Simulation summary

A defect pair of a Si antisite on the C site and a native C interstitial in 4H-SiC (4H polytype, charge +1, spin 1/2, on the quasi-cubic site of C, about Cs symmetry, nucleus: Si with 3 C at 1.85 to 1.87 Å and 1 Si at 2.18 Å, 2.93 Å from the atom with the most spin, mean of 2 alike) was studied in r²SCAN on HSE06 geometries (remark: this charge is never the stable one; the isotropic part lacks core polarization), where its isotropic HFCC of ²⁹Si equals -59.5 MHz and its ²⁹Si dipolar hyperfine coupling T (A∥ = a_iso + 2T) equals -6.20 MHz. Within HSE06, Zn substituting for Sn in rutile SnO₂ (P4₂/mnm) (charge -1, spin 1/2, about Cs symmetry, nucleus: Zn with 6 O at 2.01 to 2.28 Å, part of the defect, 2.28 Å from the atom with the most spin) (remark: the isotropic part lacks core polarization) is found to have a principal component of A(⁶⁷Zn) with the smallest absolute value of -4.22 MHz, a ⁶⁷Zn principal hyperfine coupling constant (intermediate in magnitude) of -4.52 MHz and a zinc-67 hyperfine interaction along the principal axis of strongest coupling of -4.96 MHz. Within r²SCAN+rVV10, an isolated Re adatom on graphene (remark: this method missed its lab check on metal adatoms; functionals disagree on its spin) is found to have an E_ad, free-atom reference (negative for exothermic adsorption) of -0.216 eV. gaseous 1-C6H12 (name: 1-hexene) was studied in binary-encounter-Bethe (BEB) theory on G0W0 levels//ωB97X-D3(BJ) (remark: this method missed its lab check), where its peak electron-impact TICS equals 17.0 Å². Within transition-state theory on HSE06-D3(BJ)//r²SCAN+rVV10, the etch step *OH + *OH → *O + H2O(g) (H2O forming from OH and a neighbouring OH; once the site has reacted with 2 HF) on bare monoclinic WO3(001) (1.08 nm² cell) (remark: not checked against measurements; the initial surface may have a lower form; the products lie above the transition state) is found to have a log10(k [s⁻¹]) of the activated step at 25 °C of 1.3, a log10(k [s⁻¹]) of the activated step at 250 °C of 6.3 and a log10(k [s⁻¹]) of the activated step at 600 °C of 9.1. Within r²SCAN on HSE06 geometries, a defect pair of Al substituting for Y and Hf substituting for Y in bixbyite Y₂O₃ (charge 0, spin 1/2, on the Y site with 6 O at a mean 2.28 Å and the Y site with 6 O at a mean 2.28 Å, about C1 symmetry, nucleus: Hf with 6 O at 2.00 to 2.20 Å, part of the defect, 5.19 Å from the atom with the most spin) (remark: hardly checked against measurements for such a metal; the isotropic part lacks core polarization) is found to have an isotropic hyperfine coupling constant of ¹⁷⁷Hf of 14.7 MHz and a dipolar ¹⁷⁷Hf hyperfine coupling constant T (A∥ = a_iso + 2T) of 0.20 MHz. Within HSE06, aluminum substituting for indium near the interface of amorphous Al₂O₃ on amorphous In₃GaZn₂O₈ (distance to interface 1 = 2.3 Å, in a-In₃GaZn₂O₈, O coordination number 5) (remark: one site in one model; a metastable level; involves a charge at which the stack's own anions bond to each other; this method missed its lab check) is found to have a Fermi level above the amorphous In₃GaZn₂O₈ VBM at which charge states +2 and +1 have equal formation energy of 1.16 eV, a depth of the (+2/+1) defect level below the conduction band edge of amorphous In₃GaZn₂O₈ of 1.11 eV, a Fermi level above the amorphous Al₂O₃ VBM at which charge states +2 and +1 have equal formation energy of 1.00 eV and a depth of the (+2/+1) defect level below the conduction band edge of amorphous Al₂O₃ of 4.44 eV. Within r²SCAN, cobalt interstitial in amorphous Ta₃N₅ (q = +2, ensemble mean over amorphous models, lowest-energy site in each) (remark: a learned potential made the glass) is found to have a Bader partial charge of cobalt of 1.11 e and a total magnetization of 2 Bohr magnetons.